First-principles data

r²SCAN+rVV10 gives InMe3 adsorbed on Si(100)-(2×1), with one Cl on each dimer atom (coverage 0.85 per nm², reacted: split into InC2H6Cl (with Cl from the surface, unbound) and CH3 (on Si), 1 In-C bond opened) (remark: not checked against measurements; other products may be lower) an adsorption energy of the reacted state relative to the gas-phase molecule (negative if exothermic) of -1.43 eV. rev-vdW-DF2//r²SCAN+rVV10 predicts that Si(OEt)4 adsorbed on dried amorphous SiO2, with strained, exposed Si and 1.4 free OH per nm² (coverage 0.69 per nm², reacted: split into SiC6H15O3 (on O) and C2H5O (on Si), 1 Si-O bond opened) (remark: the same calculation in r2SCAN+rVV10 missed its lab check; one small patch, and a learned potential made the glass; the surface is metastable, as it has a lower form; other products may be lower) has an adsorption energy of the reacted state relative to the gas-phase molecule (negative if exothermic) of -2.13 eV. ωB97M-V//r²SCAN+rVV10 predicts that SiCl4 adsorbed on hydroxylated α-Al2O3(1-102), with 4.1 terminal OH and 4.1 bridging OH per nm² (coverage 0.82 per nm², reacted: split into SiCl3 (on O) and Cl (on Al), 1 Si-Cl bond opened) (remark: not checked against measurements; other products may be lower) has an adsorption energy of the reacted state relative to the gas-phase molecule (negative if exothermic) of -1.89 eV. rev-vdW-DF2 gives HfCp(NMe2)3 adsorbed on Mo(110), with half a layer of O in threefold hollows (2×1) (coverage 0.89 per nm², reacted: split into HfC9H17N2 (on Mo and O) and C2H6N (on Mo), 1 Hf-N bond opened) (remark: not checked against measurements; other products may be lower) an adsorption energy of the reacted state relative to the gas-phase molecule (negative if exothermic) of -2.90 eV. HSE06-D3//r²SCAN+rVV10 predicts that Si2H6 adsorbed on bare β-Ga2O3(010) (coverage 0.73 per nm², reacted: split into Si2H5 (on O) and H (on Ga), 1 Si-H bond opened) (remark: not checked against measurements; the surface is metastable, as it has a lower form; other products may be lower) has an adsorption energy of the reacted state relative to the gas-phase molecule (negative if exothermic) of -2.77 eV. r²SCAN+rVV10 predicts that O3 on p(2×2)-O/Ru(0001), 0.25 ML O in hcp hollows (coverage 0.99 per nm², reacted: split into O (on Ru) and O2 (on Ru), 1 O-O bond opened) (remark: not checked against measurements; other products may be lower) has an adsorption energy of the reacted state relative to the gas-phase molecule (negative if exothermic) of -6.36 eV. RPBE-D3//r²SCAN+rVV10 gives H2Se-adsorbed hydroxylated m-HfO2 (-111) surface, 2.3 bridging and 2.3 terminal OH groups/nm² (coverage 0.76 per nm², reacted: split into SeH (on Hf) and H (on O), 1 Se-H bond opened) (remark: not checked against measurements; other products may be lower) an adsorption energy of the reacted state relative to the gas-phase molecule (negative if exothermic) of -1.00 eV. vdW-DF2 predicts that Hf(OiPr)4 adsorbed on TiN(111), with a full layer of O in the places of the next N (coverage 0.68 per nm², reacted: split into HfC9H21O3 (on O) and C3H7O (on Ti), 1 Hf-O bond opened) (remark: not checked against measurements; an idealized termination; counts from the monomer, though the vapour can be largely dimers; other products may be lower) has an adsorption energy of the reacted state relative to the gas-phase molecule (negative if exothermic) of -3.08 eV. ωB97M-V//r²SCAN+rVV10 gives the β-Si3N4(0001) surface bearing 6.0 NH2 and 6.0 NH per nm², with adsorbed H2Se (coverage 0.67 per nm², reacted: split into SeH (unbound) and H (on N), 1 Se-H bond opened) (remark: not checked against measurements; other products may be lower) an adsorption energy of the reacted state relative to the gas-phase molecule (negative if exothermic) of -0.24 eV. vdW-DF2 gives SiH2I2 adsorbed on bare Cu(111) (coverage 1.14 per nm², reacted: split into SiH2I (on Cu) and I (on Cu), 1 I-Si bond opened) (remark: the same calculation in r2SCAN+rVV10 missed its lab check; other products may be lower) an adsorption energy of the reacted state relative to the gas-phase molecule (negative if exothermic) of -1.06 eV. r²SCAN+rVV10 predicts that Si2Cl6 on the bare In2O3(111) surface, bixbyite structure (coverage 0.56 per nm², reacted: split into SiOCl3 (with O from the surface, unbound), Cl (on In) and SiCl2 (on O), 1 Si-Si and 1 Si-Cl bonds opened) (remark: not checked against measurements; electrons probably enter the slab's conduction band, so it's sensitive to the cell and method; other products may be lower) has an adsorption energy of the reacted state relative to the gas-phase molecule (negative if exothermic) of -5.03 eV. r²SCAN+rVV10 predicts that HF adsorbed on bare tetragonal SrTiO3(001), SrO-ended (coverage 0.83 per nm², reacted: split into F (on Sr) and H (on O), 1 F-H bond opened) (remark: not checked against measurements; the real surface's reconstruction is left out) has an adsorption energy of the reacted state relative to the gas-phase molecule (negative if exothermic) of -2.32 eV. RPBE-D3//r²SCAN+rVV10 predicts that RuO4 adsorbed on Si0.5Ge0.5(100)-(2×1), with one H on each dimer atom (coverage 0.82 per nm², reacted: split into RuO3 (on Ge and Si) and O (on Si), 1 Ru-O bond opened) (remark: not checked against measurements; one random arrangement of the alloy; other products may be lower) has an adsorption energy of the reacted state relative to the gas-phase molecule (negative if exothermic) of -3.83 eV. ωB97M-V//r²SCAN+rVV10 gives SiH3(NMe2) adsorbed on hydroxylated wurtzite ZnO(10-10), with 3.0 terminal OH, 3.0 bridging OH and 3.0 H2O per nm² (coverage 0.75 per nm², reacted: SiC2H10N (with H from the surface, on O)) (remark: not checked against measurements; other products may be lower) an adsorption energy of the reacted state relative to the gas-phase molecule (negative if exothermic) of -0.79 eV. rev-vdW-DF2//r²SCAN+rVV10 gives Si2H6 adsorbed on bare Ge(100), with buckled dimers (p(2×2)) (coverage 0.78 per nm², reacted: split into 2 × SiH3 (on Ge), 1 Si-Si bond opened) (remark: the same calculation in r2SCAN+rVV10 missed its lab check; other products may be lower) an adsorption energy of the reacted state relative to the gas-phase molecule (negative if exothermic) of -1.62 eV. ωB97M-V//r²SCAN+rVV10 predicts that HF adsorbed on the hydroxylated anatase TiO2 (001) surface (4.7 terminal OH nm⁻²) (coverage 0.78 per nm², reacted: split into F (on Ti) and H (on O), 1 F-H bond opened) (remark: not checked against measurements; the real surface's reconstruction is left out; other products may be lower) has an adsorption energy of the reacted state relative to the gas-phase molecule (negative if exothermic) of -1.09 eV.